Calculated properties

Within LAK on r²SCAN geometries, a Zn atom (bonded to 4 O; to 5 O without the defect; 2.26 Å from the defect) at interstitial H (charge -1; as a hydroxyl; nearest metals Zn at 2.3 Å, Zn at 2.3 Å, Zn at 2.4 Å, Zn at 2.6 Å and Zn at 2.9 Å) in amorphous Ga-Zn oxide (Ga:Zn = 1:5) (remark: such values missed their lab check; a learned potential made the glass; it may ionize in a larger cell; metals trap two of the electrons, and in HSE06 such forms are almost never as stable as charge +1; includes a lasting rearrangement of the glass) is found to have a ⁶⁷Zn quadrupole coupling constant (C_Q) of 20.7 MHz.